Computed values

Y3UO7 (Cmcm) by r2SCAN+U => E_VBM − E_VBM(opposite spin) 0.91 eV, opposite-spin conduction band edge above the CBM 0.07 eV
Ba3Sc2PuO9 (P-3m1) by r2SCAN+U => E_VBM − E_VBM(opposite spin) 0.53 eV, opposite-spin conduction band edge above the CBM 0.70 eV
MnMo2Cl10 (P-1) by r2SCAN+U+rVV10 => E_VBM − E_VBM(opposite spin) 0.03 eV, opposite-spin conduction band edge above the CBM 1.21 eV
monoclinic molybdenum(III) metaphosphate (Cc, no. 9) by r2SCAN+U => E_VBM − E_VBM(opposite spin) 1.88 eV, opposite-spin conduction band edge above the CBM 0.01 eV
Rb2CeCuF8 (P-1) by r2SCAN+U => E_VBM − E_VBM(opposite spin) 0.35 eV, opposite-spin conduction band edge above the CBM 0.01 eV
monoclinic Cr2P5O15 (P2/c, no. 13) by r2SCAN+U => E_VBM − E_VBM(opposite spin) 3.31 eV, opposite-spin conduction band edge above the CBM 2.51 eV
rhombohedral MnTiF6·6H2O (R-3, no. 148) by r2SCAN+U+rVV10 => E_VBM − E_VBM(opposite spin) 2.32 eV, opposite-spin conduction band edge above the CBM 0.01 eV
monoclinic CuMgMn3O8 (C2/m, no. 12) by r2SCAN+U => E_VBM − E_VBM(opposite spin) 0.50 eV, opposite-spin conduction band edge above the CBM 0.47 eV
cubic PbNpF6 (Fm-3m, no. 225) by r2SCAN+U => E_VBM − E_VBM(opposite spin) 1.04 eV, opposite-spin conduction band edge above the CBM 0.34 eV
phosphophyllite (Zn2Fe(PO4)2·4H2O) by r2SCAN+U => E_VBM − E_VBM(opposite spin) 1.30 eV, opposite-spin conduction band edge above the CBM 0.07 eV
monoclinic CrHBr4 (C2/c, no. 15) by r2SCAN+U+rVV10 => E_VBM − E_VBM(opposite spin) 0.20 eV, opposite-spin conduction band edge above the CBM 1.30 eV
orthorhombic Mn3Fe2O8 (Pmn2_1, no. 31) by r2SCAN+U => E_VBM − E_VBM(opposite spin) 1.50 eV, opposite-spin conduction band edge above the CBM 1.58 eV